DFT results

hexagonal Y(CO$_3$)F (yttrium fluorocarbonate) (space group P$\bar{6}$2m, #189) by DFT (r2SCAN) → distance to the next valence band 0.00 eV
MgH2 (space group Pnma) by DFT (r2SCAN) → distance to the next valence band 0.36 eV
PbFCl-type praseodymium oxychloride by DFT (r2SCAN) → distance to the next valence band 0.00 eV
hexagonal KPZn (space group P$\bar{6}$m2, #187) by r2SCAN+rVV10 → distance to the next valence band 0.00 eV
guanine (C$_5$H$_5$N$_5$O) (space group P2$_1$/c, #14) by r2SCAN+rVV10 → distance to the next valence band 0.00 eV
orthorhombic Ba$_3$GeSe$_5$ (space group Pnma, #62) by r2SCAN+rVV10 → distance to the next valence band 0.00 eV
Y2Ag3BiSe6 (space group C2/m) by DFT (r2SCAN) → distance to the next valence band 0.36 eV
triclinic C$_{12}$H$_8$Cl$_6$O$_2$ (space group P$\bar{1}$, #2) by r2SCAN+rVV10 → distance to the next valence band 0.14 eV
trigonal ordered TlYTe$_{1.5}$S$_{0.5}$ (space group P3m1, #156) by r2SCAN+rVV10 → distance to the next valence band 0.43 eV
tetragonal H$_3$Li$_2$Rb (space group I4/mmm, #139) by DFT (r2SCAN) → distance to the next valence band 1.96 eV
triclinic Cl$_5$P$_4$S$_5$Ta (space group P$\bar{1}$, #2) by r2SCAN+rVV10 → distance to the next valence band 0.07 eV
monoclinic Li$_2$O$_2$ (lithium peroxide) (space group C2/m, #12) by DFT (r2SCAN) → distance to the next valence band 0.65 eV
rhombohedral AgCl$_6$NaSn$_2$ (space group R3, #146) by r2SCAN+rVV10 → distance to the next valence band 0.10 eV
GeO2 (space group C2/c) by DFT (r2SCAN) → distance to the next valence band 0.00 eV
rhombohedral BiCa$_2$O$_6$Ta (space group R$\bar{3}$, #148) by DFT (r2SCAN) → distance to the next valence band 1.47 eV
Cu5PS4Cl2 (space group Amm2) by DFT (r2SCAN) → distance to the next valence band 0.02 eV
rhombohedral CaCl$_6$Rb$_4$ (space group R$\bar{3}$c, #167) by r2SCAN+rVV10 → distance to the next valence band 0.00 eV
RbNCl (space group P21/c) by r2SCAN+rVV10 → distance to the next valence band 0.00 eV